* SiH2(GeH3)-H + H2SO5 reaction (aqueous Si-H oxidation, cluster model of SiGe), concerted oxidation pathway, 3 extra explicit waters, 1 mol L⁻¹ pre-associated etchant: r2SCAN-D4/SMD//B3LYP-D4 (remark: this method missed its lab check; B3LYP-D4 and ωB97M-V disagree, so the saddle may be misplaced) overall free-energy barrier ΔG‡ (25 °C, largest climb from the reactants or any earlier minimum) 74.1 kJ mol⁻¹, log10(k_Eyring/s⁻¹) per bond at 25 °C with 1 mol/L pre-associated etchant -0.2
* aqueous cleavage of the Si-As bond of SiF3-AsH2 (a cluster model of arsenic-doped silicon) by HF, microsolvated by 3 extra waters, 1 mol/L etchant, associative route, not the most favorable path found: PBE0-D3(BJ)/SMD//B3LYP-D4 (remark: this method missed its lab check; a structure keeps a stray imaginary mode) overall free-energy barrier ΔG‡ (25 °C, largest climb from the reactants or any earlier minimum) 40.3 kJ mol⁻¹
* In–N bond cleavage in InCl2(H2O)-NHIn(OH)2(H2O) (a cluster model of InN) by HF in aqueous solution, microsolvated by 3 extra waters, 1 mol/L etchant, metal binds the entering ligand first: LC-ωPBE-D3(BJ)/SMD//B3LYP-D4 (remark: this method missed its lab check; the metal has fewer neighbors than in many solids, so may react far more easily than its film; the metal may hold too few waters; ωB97M-V's barriers on metals are below measured ones; forms with a further bridge, which can be much lower, were left out) overall free-energy barrier ΔG‡ (25 °C, largest climb from the reactants or any earlier minimum) 60.2 kJ mol⁻¹, log10 of the per-bond transition state theory rate in s⁻¹ at 25 °C in 1 M etchant 2.2
* aqueous cleavage of the Ge-H bond of GeH2(GeH3)-H (a cluster model of germanium) by acid hydrolysis with H3O⁺, adduct-free direct pathway, 1 M etchant, 3 added explicit waters: ωB97M-V/SMD//B3LYP-D4 (remark: this method missed its lab check; ωB97M-V's barriers for Ge and SiGe are far above those from measured etch rates) overall free-energy barrier ΔG‡ (25 °C, largest climb from the reactants or any earlier minimum) 144.1 kJ mol⁻¹, log10 of the per-bond transition state theory rate in s⁻¹ at 25 °C in 1 M etchant -12.5, base-10 logarithm of the second-order rate constant per bond in L/(mol·s) from the Eyring equation at 25 °C and infinite dilution -12.5
* water-induced Si–O bond scission in aqueous Si(OSiH3)(OH)2-OSiH3 (a molecular model of SiO2), pure water, 4 explicit water molecules added, via the associative pathway: ωB97M-V/SMD//B3LYP-D4 (remark: this method missed its lab check) overall free-energy barrier ΔG‡ (25 °C, largest climb from the reactants or any earlier minimum) 81.1 kJ mol⁻¹, log10 of the per-bond transition state theory rate in s⁻¹ at 25 °C in pure H2O -1.4
* aqueous oxidation of the Ge-H bond of GeH2(GeH3)-H (a germanium cluster model) by H2O2 with NH3, concerted oxidation pathway, 3 extra explicit waters, 1 mol L⁻¹ pre-associated etchant: PBE0-D3(BJ)/SMD//B3LYP-D4 (remark: this method missed its lab check; B3LYP-D4 and ωB97M-V disagree, so the saddle may be misplaced; ωB97M-V's barriers for Ge and SiGe are far above those from measured etch rates) overall free-energy barrier ΔG‡ (25 °C, largest climb from the reactants or any earlier minimum) 131.4 kJ mol⁻¹, log10(k_Eyring/s⁻¹) per bond at 25 °C with 1 mol/L pre-associated etchant -10.2
* oxidative attack of aqueous H2O2, together with HF, on the Ge–Si bond of the SiGe model cluster GeH(OH)2-SiH3, +3 explicit H2O, [preassociated etchant] = 1 M, stepwise oxidation: ωB97M-V/C-PCM//B3LYP-D4 (remark: this method missed its lab check; B3LYP-D4 and ωB97M-V disagree, so the saddle may be misplaced; ωB97M-V's barriers for Ge and SiGe are far above those from measured etch rates) overall free-energy barrier ΔG‡ (25 °C, largest climb from the reactants or any earlier minimum) 72.3 kJ mol⁻¹, log10(k_Eyring/s⁻¹) per bond at 25 °C with 1 mol/L pre-associated etchant 0.1
* Si–O cleavage reaction SiF3–OHf(OH)3 + F⁻ in water (hafnium silicate cluster model), microsolvated by 3 extra waters, 1 mol/L etchant, associative route, not the most favorable path found: LC-ωPBE-D3(BJ)/SMD//B3LYP-D4 (remark: this method missed its lab check; the metal has fewer neighbors than in many solids, so may react far more easily than its film; the metal may hold too few waters; forms with a further bridge, which can be much lower, were left out) overall free-energy barrier ΔG‡ (25 °C, largest climb from the reactants or any earlier minimum) 41.6 kJ mol⁻¹
* water-induced In–As bond scission in aqueous In(OH)2(H2O)-AsH2 (a molecular model of InAs), in water alone, 1 additional explicit solvent water, hydrolytic cleavage: PBE0-D3(BJ)/SMD//B3LYP-D4 (remark: this method missed its lab check; the metal has fewer neighbors than in many solids, so may react far more easily than its film; the metal may hold too few waters; ωB97M-V's barriers on metals are below measured ones) overall free-energy barrier ΔG‡ (25 °C, largest climb from the reactants or any earlier minimum) 95.0 kJ mol⁻¹, log10 of the per-bond transition state theory rate in s⁻¹ at 25 °C in pure H2O -3.8
* the aqueous cleavage of the Si-P bond of Si(OH)3-PH2 (a cluster model of phosphorus-doped silicon) by HF2⁻, 3 further explicit waters, etchant at 1 mol/L, associative path: r2SCAN-D4/SMD//B3LYP-D4 (remark: this method missed its lab check) overall free-energy barrier ΔG‡ (25 °C, largest climb from the reactants or any earlier minimum) 47.0 kJ mol⁻¹, log10 of the per-bond transition state theory rate in s⁻¹ at 25 °C in 1 M etchant 4.6
* the aqueous cleavage of the Si-N bond of SiF3-N(SiH3)2 (a cluster model of silicon nitride) by HF with acetic acid, 3 further explicit waters, etchant at 1 mol/L, its parts already together, associative path: ωB97M-V/C-PCM//B3LYP-D4 (remark: this method missed its lab check; another of the molecules may react from a side branch more easily; ωB97M-V's Si-N barriers are far below those from measured etch rates) overall free-energy barrier ΔG‡ (25 °C, largest climb from the reactants or any earlier minimum) 40.1 kJ mol⁻¹
* aqueous cleavage of the Ge-O bond of Ge(GeH3)3-OGeH3 (a cluster model of germanium's native oxide) by F⁻, associative pathway, 3 additional explicit waters, etchant concentration 1 mol/L: ωB97M-V/SMD//B3LYP-D4 (remark: this method missed its lab check; rough, as its top isn't a saddle) overall free-energy barrier ΔG‡ (25 °C, largest climb from the reactants or any earlier minimum) 84.2 kJ mol⁻¹, log10 of the per-bond transition state theory rate in s⁻¹ at 25 °C in 1 M etchant -2.0, base-10 logarithm of the second-order rate constant per bond in L/(mol·s) from the Eyring equation at 25 °C and infinite dilution -2.0
* the aqueous cleavage of the Si-Si bond of Si(SiH3)(OH)2-SiH3 (a cluster model of silicon) by HF, 4 further explicit waters, etchant at 1 mol/L, an alternative to the lowest path found, associative path: ωB97M-V/SMD//B3LYP-D4 (remark: this method missed its lab check) overall free-energy barrier ΔG‡ (25 °C, largest climb from the reactants or any earlier minimum) 70.2 kJ mol⁻¹
* aqueous-phase F⁻ plus NH4⁺ step cleaving the Ge-Ge bond of GeH(OH)2-GeH3 (cluster representation of germanium), reactants plus 3 explicit H2O, preformed etchant complex conc. 1 M, direct non-adduct route: ωB97M-V/C-PCM//B3LYP-D4 (remark: this method missed its lab check; ωB97M-V's barriers for Ge and SiGe are far above those from measured etch rates) overall free-energy barrier ΔG‡ (25 °C, largest climb from the reactants or any earlier minimum) 114.4 kJ mol⁻¹, log10(k_Eyring/s⁻¹) per bond at 25 °C with 1 mol/L pre-associated etchant -7.2
* reaction of SiH(GeH3)2–OH (model compound for SiGe) with HF and the H3O⁺ ion that cleaves the Si–O linkage in water, explicit solvation by 3 extra waters, 1 molar etchant in preassociated form, associative channel: r2SCAN-D4/SMD//B3LYP-D4 (remark: this method missed its lab check) overall free-energy barrier ΔG‡ (25 °C, largest climb from the reactants or any earlier minimum) 48.3 kJ mol⁻¹, log10(k_Eyring/s⁻¹) per bond at 25 °C with 1 mol/L pre-associated etchant 4.3
* the aqueous cleavage of the Si-Cl bond of Si(SiH3)3-Cl (a cluster model of silicon after a halogen's etch) by HF, 4 further explicit waters, etchant at 1 mol/L, associative path: PBE0-D3(BJ)/SMD//B3LYP-D4 (remark: this method missed its lab check) overall free-energy barrier ΔG‡ (25 °C, largest climb from the reactants or any earlier minimum) 46.8 kJ mol⁻¹, log10 of the per-bond transition state theory rate in s⁻¹ at 25 °C in 1 M etchant 4.6
* the aqueous cleavage of the In-O bond of [In(OH)3-OSi(OH)3]⁻ (a cluster model of a silicate of In) by HF2⁻, 3 further explicit waters, etchant at 1 mol/L, a path on which the metal first binds the new group: r2SCAN-D4/SMD//B3LYP-D4 (remark: this method missed its lab check; continuum solvation is poor at so high a charge; the metal has fewer neighbors than in many solids, so may react far more easily than its film; the metal may hold too few waters; ωB97M-V's barriers on metals are below measured ones; forms with a further bridge, which can be much lower, were left out) overall free-energy barrier ΔG‡ (25 °C, largest climb from the reactants or any earlier minimum) 20.8 kJ mol⁻¹
* hydrolytic cleavage of the Si-O bond in aqueous Si(CH3)(OH)2-OSiH3 (a cluster representing a low-k OSG dielectric), pure water, 6 explicit water molecules added, via the associative pathway: ωB97M-V/C-PCM//B3LYP-D4 (remark: this method missed its lab check) overall free-energy barrier ΔG‡ (25 °C, largest climb from the reactants or any earlier minimum) 105.0 kJ mol⁻¹, log10 of the per-bond transition state theory rate in s⁻¹ at 25 °C in pure H2O -5.6
* Si–Si bond scission by NH2O⁻ in water for the silicon model cluster SiH(SiH3)(OH)–SiH3, associative pathway, 3 additional explicit waters, etchant concentration 1 mol/L: ωB97M-V/SMD//B3LYP-D4 (remark: this method missed its lab check) overall free-energy barrier ΔG‡ (25 °C, largest climb from the reactants or any earlier minimum) 28.0 kJ mol⁻¹, log10 of the per-bond transition state theory rate in s⁻¹ at 25 °C in 1 M etchant 7.9
* the aqueous cleavage of the Si-O bond of Si(OH)2F-OSi(OH)3 (a cluster model of SiO2) by water (helped by HF), 3 further explicit waters, etchant at 1 mol/L, associative path: LC-ωPBE-D3(BJ)/SMD//B3LYP-D4 (remark: this method missed its lab check) overall free-energy barrier ΔG‡ (25 °C, largest climb from the reactants or any earlier minimum) 62.0 kJ mol⁻¹, log10 of the per-bond transition state theory rate in s⁻¹ at 25 °C in 1 M etchant 1.9
* the aqueous cleavage of the Si-O bond of SiF3-OTi(OH)3 (a cluster model of a silicate of Ti) by F⁻, 3 further explicit waters, etchant at 1 mol/L, an alternative to the lowest path found, associative path: r2SCAN-D4/SMD//B3LYP-D4 (remark: this method missed its lab check; the metal has fewer neighbors than in many solids, so may react far more easily than its film; the metal may hold too few waters; forms with a further bridge, which can be much lower, were left out) overall free-energy barrier ΔG‡ (25 °C, largest climb from the reactants or any earlier minimum) 45.6 kJ mol⁻¹
* the aqueous cleavage of the Si-N bond of SiF3-N(SiH3)2 (a cluster model of silicon nitride) by HF, 2 further explicit waters, etchant at 1 mol/L, associative path: ωB97M-V/SMD//B3LYP-D4 (remark: this method missed its lab check; ωB97M-V's Si-N barriers are far below those from measured etch rates) overall free-energy barrier ΔG‡ (25 °C, largest climb from the reactants or any earlier minimum) 32.2 kJ mol⁻¹, log10 of the per-bond transition state theory rate in s⁻¹ at 25 °C in 1 M etchant 7.1, base-10 logarithm of the second-order rate constant per bond in L/(mol·s) from the Eyring equation at 25 °C and infinite dilution 7.1
* Si-Ge bond breaking by OH⁻(aq) in SiGe modeled as a Si(OH)2F-GeH3 cluster, associative pathway, 3 additional explicit waters, etchant concentration 1 mol/L: r2SCAN-D4/SMD//B3LYP-D4 (remark: this method missed its lab check; ωB97M-V's barriers for Ge and SiGe are far above those from measured etch rates) overall free-energy barrier ΔG‡ (25 °C, largest climb from the reactants or any earlier minimum) 49.8 kJ mol⁻¹, log10 of the per-bond transition state theory rate in s⁻¹ at 25 °C in 1 M etchant 4.1
* the aqueous cleavage of the Si-O bond of Si(CH3)2(OH)-OSi(OH)3 (a cluster model of a low-k organosilicate) by two HF, 3 further explicit waters, etchant at 1 mol/L, its parts already together, an alternative to the lowest path found, associative path: ωB97M-V/SMD//B3LYP-D4 (remark: this method missed its lab check) overall free-energy barrier ΔG‡ (25 °C, largest climb from the reactants or any earlier minimum) 71.9 kJ mol⁻¹
* aqueous oxidation of the Si-Si bond of Si(OH)-Si at a corner of a ten-atom cage cut from silicon and capped with H, as on a (111) face (a cluster model of silicon) by peracetic acid with HF, 3 more H2O in the explicit shell, preassociated etchant at 1 mol/L, alternative to the lowest route, oxidation in one elementary step: r2SCAN-D4/SMD//B3LYP-D4 (remark: this method missed its lab check) overall free-energy barrier ΔG‡ (25 °C, largest climb from the reactants or any earlier minimum) 58.2 kJ mol⁻¹
* cleavage of the SiH2-Si back bond (the Si-Si bond) by aqueous HF2⁻ and NH4⁺ on an edge of a ten-atom Si cluster capped with H, representing a Si(100) face, explicit solvation by 3 extra waters, 1 molar etchant in preassociated form, associative channel: LC-ωPBE-D3(BJ)/SMD//B3LYP-D4 (remark: this method missed its lab check; rough, as its top isn't a saddle; B3LYP-D4 and ωB97M-V disagree, so the saddle may be misplaced) overall free-energy barrier ΔG‡ (25 °C, largest climb from the reactants or any earlier minimum) 128.9 kJ mol⁻¹, log10(k_Eyring/s⁻¹) per bond at 25 °C with 1 mol/L pre-associated etchant -9.8
* GeH(SiH3)2-H + H2SO5 reaction (aqueous Ge-H oxidation, cluster model of SiGe), concerted oxidation pathway, 3 extra explicit waters, 1 mol L⁻¹ pre-associated etchant: ωB97M-V/C-PCM//B3LYP-D4 (remark: this method missed its lab check; B3LYP-D4 and ωB97M-V disagree, so the saddle may be misplaced; probably too high, as this functional overestimates saddles with a long O-O bond; ωB97M-V's barriers for Ge and SiGe are far above those from measured etch rates) overall free-energy barrier ΔG‡ (25 °C, largest climb from the reactants or any earlier minimum) 144.3 kJ mol⁻¹, log10(k_Eyring/s⁻¹) per bond at 25 °C with 1 mol/L pre-associated etchant -12.5
* Si–N bond cleavage in water of the SiON model cluster Si(OSiH3)(NH2)2–NHSiH3 by HF with added HCl, explicit solvation by 3 extra waters, 1 molar etchant in preassociated form, associative channel: PBE0-D3(BJ)/SMD//B3LYP-D4 (remark: this method missed its lab check; probably overstates the barrier, as another protonated group would leave first; ωB97M-V's Si-N barriers are far below those from measured etch rates) overall free-energy barrier ΔG‡ (25 °C, largest climb from the reactants or any earlier minimum) 33.9 kJ mol⁻¹, log10(k_Eyring/s⁻¹) per bond at 25 °C with 1 mol/L pre-associated etchant 6.9
* Si–Si bond scission by HF2⁻ in water for the silicon model cluster SiF3–Si(OH)3, associative pathway, 3 additional explicit waters, etchant concentration 1 mol/L: PBE0-D3(BJ)/SMD//B3LYP-D4 (remark: this method missed its lab check) overall free-energy barrier ΔG‡ (25 °C, largest climb from the reactants or any earlier minimum) 72.4 kJ mol⁻¹, log10 of the per-bond transition state theory rate in s⁻¹ at 25 °C in 1 M etchant 0.1
* attack of aqueous F⁻ on the oxide of SiGe (modeled by the Ge(OH)F2-OSiH3 cluster) with rupture of the Ge–O bond, associative pathway, 3 additional explicit waters, etchant concentration 1 mol/L: ωB97M-V/C-PCM//B3LYP-D4 (remark: this method missed its lab check) overall free-energy barrier ΔG‡ (25 °C, largest climb from the reactants or any earlier minimum) 50.2 kJ mol⁻¹, log10 of the per-bond transition state theory rate in s⁻¹ at 25 °C in 1 M etchant 4.0
* attack by OH⁻(aq) on the SiON model cluster Si(OSiH3)2(NH2)-OSiH3 with rupture of the Si–O bond, associative pathway, 3 additional explicit waters, etchant concentration 1 mol/L: ωB97M-V/SMD//B3LYP-D4 (remark: this method missed its lab check; probably overstates the barrier, as another protonated group would leave first) Gibbs energy of activation at 25 °C taken as the largest increase from the reactants or any preceding minimum on or off the reaction path 45.1 kJ mol⁻¹
* H3O⁺-assisted hydrolysis of SiF3–OSiH3 (a cluster mimicking SiO2) at the Si–O bond in water, associative pathway, 4 additional explicit waters, etchant concentration 1 mol/L: r2SCAN-D4/SMD//B3LYP-D4 (remark: this method missed its lab check; probably too high, as the hydronium must stay beside the bond) overall free-energy barrier ΔG‡ (25 °C, largest climb from the reactants or any earlier minimum) 45.5 kJ mol⁻¹, log10 of the per-bond transition state theory rate in s⁻¹ at 25 °C in 1 M etchant 4.8